Formula, Space group, Functional, Remark, Result
monoclinic Ca3Ag4Al7, #12, r2SCAN, -, C46 -1.8 GPa
LuBi2O4Cl, P4/mmm, r²SCAN shifted to the HSE06 gap, -, n∞ 2.23; optical dielectric constant 4.95; optical constant n at 589 nm 2.31; Δn (long-wavelength limit) 0.069; birefringence at 589 nm 0.060; direct absorption onset at α = 1 μm⁻¹ 2.93 eV
rhombohedral Li7N2I, #160, r2SCAN, -, avg. Bader vol. (Li) 3.6 Å^3; avg. Bader vol. (N) 29.1 Å^3; avg. Bader vol. (I) 54.0 Å^3
NiPdTe4, P2/m, r²SCAN+rVV10, -, Te 5p PDOS per atom integrated over occupied states 4.1; DOS-weighted average of E − EF over occupied Te 5p states -3.59 eV
tetragonal Ti4WIr3, #139, r2SCAN, "metallic, and in good metals electrons carry most of the heat", electronic contribution to the thermal conductivity at 300 K (Wiedemann–Franz law) 22 W m⁻¹ K⁻¹; Pugh's ratio B/G 2.79; longitudinal sound velocity vL 5.13 km s⁻¹; transverse sound velocity 2.53 km s⁻¹; mean sound velocity vm 2.84 km s⁻¹; Debye temperature TD 342 K; theoretical minimum κL 0.93 W m⁻¹ K⁻¹
orthorhombic Ru7IrO16, #71, r2SCAN, -, volume scaling exponent of the magnetic moment 4.39; bulk modulus −V(∂P/∂V) 261 GPa
rhombohedral BaRhF6, #148, r2SCAN, -, avg. Bader vol. (Ba) 25.9 Å^3; avg. Bader vol. (Rh) 10.4 Å^3; avg. Bader vol. (F) 15.1 Å^3
tetragonal KNaEuNbO5, #129, r2SCAN, -, mh* (ab plane) 3.9 m_0
monoclinic ZnNiPuO6, #15, r²SCAN+U shifted to the HSE06 gap, -, n∞ 2.61; optical dielectric constant 6.83; optical constant n at 589 nm 2.98; Δn (long-wavelength limit) 0.418; birefringence at 589 nm 0.579; direct absorption onset at α = 1 μm⁻¹ 2.23 eV
orthorhombic C6H9NO3, #29, r²SCAN+rVV10, -, "m*h,∥c 3.3 m_0; hole effective mass along the a axis 5.3 m_0; m*h,b 6.5 m_0"
monoclinic C8H12N2O6, #4, r²SCAN+rVV10 shifted to the HSE06 gap, -, direct absorption onset at α = 1 μm⁻¹ 5.97 eV; calculated absorption edge offset above Eg 0.08 eV; direct absorption onset at α = 10 μm⁻¹ 6.30 eV; absorption coefficient at 589 nm from direct transitions 0.00 per μm; ideal solar cell efficiency for a 0.5 μm thick absorber with direct absorption only 0.0 %
orthorhombic Ta2VSb, #40, r2SCAN, -, Fermi-level DOS including spin-orbit effects 0.33 per eV per atom